Computed values

PET-OMat-S (machine-learned potential) gives AlGaSb$_{2}$O$_{8}$ (P2, No. 3) ((001) biaxial strain, ε = +0.5%) an E$_{strain}$ of 0.560 meV/atom and an average in-plane stress (tensile positive) of 1.664 GPa.
MACE-MPA-0 (machine-learned potential) gives rhombohedral BiFeO$_{3}$ ([0001] axis strained uniaxially by -0.5%) an E$_{strain}$ of 0.111 meV/atom and a uniaxial stress (tension positive) of -0.573 GPa.
GFN1-xTB (tight binding) predicts that hexagonal close-packed Ir ((11-20) biaxial strain, ε = +3.6%) (remark: doubtful) has an E$_{strain}$ of 5.086 meV/atom and an average in-plane stress (tensile positive) of 5.860 GPa.
PET-OMAD-S (machine-learned potential) predicts that MgCd2S3 (I-4m2) (+1.5% uniaxial strain along [001], other dimensions held) has an E$_{strain}$ of 1.135 meV/atom and a uniaxial stress (tension positive) of 1.017 GPa.
r2SCAN predicts that alpha-SnS (Pnma, No. 62) ((001) biaxial strain, ε = -2.25%) has an E$_{strain}$ of 3.304 meV/atom and an average in-plane stress (tensile positive) of -0.946 GPa.
SevenNet-0 (machine-learned potential) predicts that HfSc$_{3}$Ta$_{4}$Ga$_{4}$ (I4mm, No. 107) ([100] axis strained uniaxially by -4.5%) has an E$_{strain}$ of 0.729 meV/atom and a uniaxial stress (tension positive) of -1.891 GPa.
MS2 gives AlBP$_{2}$ (P-4m2, No. 115) (+1% equibiaxial strain in (001), other strain components zero) an E$_{strain}$ of 2.519 meV/atom and an average in-plane stress (tensile positive) of 2.603 GPa.
r2SCAN predicts that β-cristobalite SiO$_{2}$ (I-42d, No. 122) ((100) biaxial strain, ε = +1.5%) has an E$_{strain}$ of 1.772 meV/atom and an average in-plane stress (tensile positive) of 1.553 GPa.